First-principles data

IrRh2Te3S6 (C2/m) / HISS (remark: doubtful: the cell and its end members may not have kept one structure) / mixing enthalpy with respect to R-3m RhTeS2 and R-3m IrTeS2 0.475 meV/atom